Formula, Symmetry, System, Method, Remark, Energy of substitution [eV]
pyrochlore lanthanum stannate, -, "Fe incorporated on the Sn sublattice (FeSn), substitution level 1/8", PBEsol, doubtful: the cell isn't fully relaxed, 2.79
TiCu2Al, Fm-3m, "Pt substituting for Cu, 1 in 16", PBEsol, doubtful, -1.59
SrAg3Ga2, P6/mmm, "Sn substituting for Ga, 1 in 12", SG4, doubtful: it includes the strain energy of another functional's geometry, 0.06
Nb5Se4, I4/m, "W incorporated on the Nb sublattice (WNb) (12-fold site), substitution level 1/15", HSE06, -, 1.37
BaCu3InS4, Ama2, "Ge incorporated on the In sublattice (GeIn), substitution level 1/4", HSE06, doubtful: it includes the strain energy of another functional's geometry, 1.91
Al3As2P, P6_3mc, "Se incorporated on the As sublattice (SeAs) (site 1 of 2), substitution level 1/16", HSE06, doubtful: it includes the strain energy of another functional's geometry, 0.82
CdCu2GeS3Te, Cm, "As incorporated on the S sublattice (AsS) (site 1 of 2), substitution level 1/12", vdW-DF2, doubtful: it includes the strain energy of another functional's geometry, 1.30
GeS2, Fdd2, "Bi substituting for Ge (site 1 of 2), 1 in 12", N12, doubtful: it includes the strain energy of another functional's geometry, 1.82
Ag3C6K2N6Na, P-31m, "Si incorporated on the C sublattice (SiC), substitution level 1/12", r2SCAN+rVV10, doubtful: the cell isn't fully relaxed, 1.60
CdMgTe4Zn2, Amm2, "In incorporated on the Zn sublattice (InZn), substitution level 1/8", PET-OMat-S (machine-learned potential), -, 0.64
BN4Zr5, I4/m, "Ti incorporated on the Zr sublattice (TiZr) (next to 1 B and 5 N), substitution level 1/15", HSE06, -, 0.54
La3CoSn, Pm-3m, "Ir substituting for Co, 1 in 8", PBEsol, doubtful, -0.43
BMgRh3, C2, "Cd incorporated on the Mg sublattice (CdMg), substitution level 1/6", r2SCAN+SOC, doubtful: it includes the strain energy of another functional's geometry, 0.92
GeAs2Te4, R-3m, "Sb substituting for Ge, 1 in 4", optB88-vdW, doubtful: it includes the strain energy of another functional's geometry, 0.41
Cr2WMoC4, Pmm2, "Ni substituting for Cr (site 2 of 2), 1 in 8", r2SCAN, -, 2.24
Ni3Zn4, P63/m, "Au substituting for Zn (next to 9 Ni and 3 Zn), 1 in 16", PBEsol, -, 0.52
CuZn2AlTe4, I-42m, "Pb substituting for Al, 1 in 5", SevenNet-l3i5 (machine-learned potential), -, 1.11
Cd5HgTe6, P1, "Mn substituting for Cd (site 4 of 5), 1 in 10", PBEsol, -, 0.95
MgPb2Se3, P-3m1, "Bi substituting for Se (next to 6 Pb), 1 in 12", PBEsol, -, 2.23
Al4BGa3N8, Cm, "In incorporated on the Ga sublattice (InGa) (site 2 of 2), substitution level 1/12", HSE06, -, 2.13
Hf5Te4, I4/m, "Na incorporated on the Hf sublattice (NaHf) (12-fold site), substitution level 1/15", PBEsol, -, 1.86
Al4NiRh3, P4/mmm, "Ir incorporated on the Rh sublattice (IrRh) (14-fold site), substitution level 1/12", r2SCAN, -, 0.23
MgO8Sn2Zn3, C2/m, "F incorporated on the O sublattice (FO) (next to 1 Mg, 2 Sn and 1 Zn), substitution level 1/16", PBEsol, -, 0.54
Ag3Al4Ba2Ga, C222, "La incorporated on the Ba sublattice (LaBa), substitution level 1/6", PBEsol, -, -0.69
AuBaGe2In, I4mm, "Sn incorporated on the Ge sublattice (SnGe), substitution level 1/10", SevenNet-l3i5 (machine-learned potential), -, -0.14
Pb4SSnTe4, Cm, "As incorporated on the Te sublattice (AsTe) (site 4 of 4), substitution level 1/12", r2SCAN+rVV10, -, 0.97
CaCoGa4, P2_1/m, "Ni incorporated on the Co sublattice (NiCo), substitution level 1/4", HSE06, -, -1.23
NaP2SbS6, P21, "Ge substituting for P (site 1 of 2), 1 in 8", r2SCAN, -, 1.12
Ag4Te4Ti, I-42m, "Sb incorporated on the Ti sublattice (SbTi), substitution level 1/4", r2SCAN, -, 3.48
silicon carbide, P3m1, "Ir incorporated on the Si sublattice (IrSi) (site 5 of 5), substitution level 1/20", TM, doubtful: it includes the strain energy of another functional's geometry, 4.74
SSb4Te5, -, "Bi incorporated on the Te sublattice (BiTe) (site 3 of 3) in a sheet, substitution level 1/10", r2SCAN, doubtful: this method may have relaxed the cell to another structure than the given one, 1.21
Co4CuNb, F-43m, "Ir incorporated on the Co sublattice (IrCo), substitution level 1/16", HSE06, doubtful: the cell isn't fully relaxed, -1.14